DFT results

When WZrS4 [P-3m1] is calculated with r2SCAN+D3(BJ), the ρ_calc is 5.567 g/cc, the mean distance to the closest neighbouring atom is 2.487 Å, the a is 3.353 Å, the c-axis lattice parameter is 24.71 Å and the mean distance between the zirconium site and the 6 closest atoms is 2.525 Å.

We ran PBE+D3(BJ) on trigonal elemental selenium [#152] (under 1 GPa pressure) and found that its ρ_calc is 5.616 g/cc, its mean distance to the closest neighbouring atom is 2.452 Å and its shortest interatomic distance involving Se is 2.452 Å. As measured, Se (hexagonal, P3121) at ambient pressure has a density of 4.8 g/cm³ (300 K).

When hexagonal W3AlC2 [#194] is calculated with GGA-PBEsol, the ρ_calc is 13.54 g/cc, the mean distance to the closest neighbouring atom is 2.228 Å, the a is 3.033 Å, the c-axis lattice parameter is 18.55 Å and the mean first-shell distance ⟨R⟩ for the W site is 2.136 Å.

We ran r²SCAN on cubic Pb2ZrRuO6 [#225] and found that its ρ_calc is 8.796 g/cc, its mean distance to the closest neighbouring atom is 2.160 Å, its a is 8.096 Å and its mean distance between the ruthenium site and the 6 closest atoms is 1.972 Å.

We ran GGA-PBEsol on orthorhombic tungsten hemicarbide [#58] and found that its ρ_calc is 17.10 g/cc, its mean distance to the closest neighbouring atom is 2.104 Å, its a is 4.680 Å, its b-axis lattice constant is 5.237 Å, its c-axis lattice parameter is 3.008 Å and its shortest interatomic distance involving W is 2.104 Å. As measured, W2C (β) has a density of 17.34 g/cm³ (X-ray density).

We ran GGA-PBEsol on RbKSb2O6 [P4/mmm] and found that its ρ_calc is 5.966 g/cc, its mean distance to the closest neighbouring atom is 2.170 Å, its a is 5.675 Å, its c-axis lattice parameter is 4.011 Å and its mean distance between the antimony site and the 5 closest atoms is 2.006 Å.

We ran rev-vdW-DF2 on monoclinic InBN2 [#8] and found that its ρ_calc is 4.780 g/cc, its mean distance to the closest neighbouring atom is 1.674 Å, its a is 15.28 Å, its b-axis lattice constant is 2.797 Å, its c-axis lattice parameter is 9.576 Å and its lattice angle β of the conventional cell is 128.5 deg.

We ran GGA-PBE on orthorhombic Hf2Ag [#65] and found that its ρ_calc is 12.54 g/cc, its mean distance to the closest neighbouring atom is 3.023 Å, its a is 4.314 Å, its b-axis lattice constant is 13.09 Å and its c-axis lattice parameter is 4.361 Å.

When rhombohedral ordered CdSn0.5Si0.5O3 [#146] is calculated with GGA-PBEsol, the ρ_calc is 6.647 g/cc, the mean distance to the closest neighbouring atom is 1.922 Å, the a is 5.228 Å, the c-axis lattice parameter is 14.80 Å and the mean distance between the cadmium site and the 6 closest atoms is 2.343 Å.

When PbVNSb [P3m1] is calculated with GGA-PBE, the ρ_calc is 7.882 g/cc, the mean distance to the closest neighbouring atom is 2.331 Å, the a is 3.309 Å, the c-axis lattice parameter is 8.753 Å and the mean distance between the vanadium site and the 3 closest atoms is 1.914 Å.

We ran GGA-PBEsol on tetragonal Co2PtNi9 [#123] and found that its ρ_calc is 10.76 g/cc, its mean distance to the closest neighbouring atom is 2.441 Å, its a is 3.519 Å, its c-axis lattice parameter is 10.48 Å and its mean distance between the cobalt site and the 12 closest atoms is 2.457 Å.

We ran GGA-PBEsol on rhombohedral YAlS3 [#167] and found that its ρ_calc is 3.709 g/cc, its mean distance to the closest neighbouring atom is 2.433 Å, its a is 6.630 Å, its c-axis lattice parameter is 14.96 Å and its mean distance between the sulfur site and the 2 closest atoms is 2.378 Å.

We ran PBE+D3(BJ) on monoclinic ordered Ga2Se1.5Te1.5 [#8] and found that its ρ_calc is 6.082 g/cc, its mean distance to the closest neighbouring atom is 2.630 Å, its a is 15.38 Å, its b-axis lattice constant is 3.837 Å, its c-axis lattice parameter is 8.371 Å and its lattice angle β of the conventional cell is 96.39 deg.

We ran GGA-PBE on tetragonal SnC3 [#115] and found that its ρ_calc is 6.173 g/cc, its mean distance to the closest neighbouring atom is 1.811 Å, its a is 2.985 Å, its c-axis lattice parameter is 4.671 Å and its mean distance between the tin site and the 4 closest atoms is 2.121 Å.

We ran GGA-PBEsol on rhombohedral ordered Sn3P0.5As1.5 [#166] and found that its ρ_calc is 5.469 g/cc, its mean distance to the closest neighbouring atom is 2.832 Å, its a is 9.347 Å, its c-axis lattice parameter is 11.65 Å and its mean distance between the tin site and the 4 closest atoms is 2.880 Å.

When ε-FeSi-type nickel monosilicide is calculated with GGA-PBE, the ρ_calc is 6.227 g/cc, the mean distance to the closest neighbouring atom is 2.370 Å, the a is 4.524 Å and the mean distance between the nickel site and the 13 closest atoms is 2.591 Å. As measured, NiSi (B31 (MnP type), Pnma) has a density of 5.86 g/cm³.